Simulation summary

Compound & Symmetry & System & Functional & Remark & Density of states within about 0.2 eV of the Fermi energy [states/eV per atom] \\
\hline
YbAl$_3$ & - & film, in (311) orientation,, slab thickness of about 8 Å & DFT (PBEsol) & doubtful & 0.841 \\
HfPd4Zn5 & P4/mmm & (101) surface, 9.1 Å film & HSE06 hybrid DFT & - & 0.358 \\
BaPtPdIn$_2$ & P4/nmm & (1 0 0) surface plane, 9.5 Å thick film & DFT (PBEsol) & doubtful: the cells may differ in a second way, such as a distortion that only some of them made, so their differences needn't come from the stated change & 0.542 \\
CuInSn & - & (101) film, about 11 Å thick ({111} on the underlying cubic axes) & DFT (PBEsol) & doubtful & 0.376 \\
CuZnAs & P$\bar{3}$m1 & (0001) surface plane, 7.2 Å thick film & HSE06 hybrid DFT & - & 0.336 \\
Ti2TaAl9 & C2/m & (100) surface, 13.7 Å film & DFT (PBEsol) & - & 0.572 \\
Ca$_6$PdBi$_2$ & P$\bar{6}$2m & (10$\bar{1}$0) surface plane, 21.7 Å thick film & HSE06 hybrid DFT & - & 0.454 \\
TaPt$_5$ & - & film, in (110) orientation,, roughly 14 Å in thickness, corresponding to a {311} face of the cubic parent & HISS & - & 0.435 \\
Y$_2$PdAg & P4/mmm & (1 1 0) surface plane, 19.8 Å thick film & HISS & doubtful & 0.559 \\
YAuIn & P$\bar{6}$2m & - & HSE06 hybrid DFT & doubtful & 0.283 \\
ScNiP & Pnma & (0 0 1) surface plane, 3.5 Å thick film & r2SCAN meta-GGA & - & 0.728 \\
Ta$_2$NbP$_3$ & R32 & (10$\bar{1}$0) surface plane, 4.9 Å thick film & r²SCAN+SOC & - & 0.681 \\